half-Heusler LiMgBi (F-43m) was studied in r2SCAN, where its computed energy gap equals 1.1 eV. When it is measured, the band gap is 0.4 eV (antifluorite type).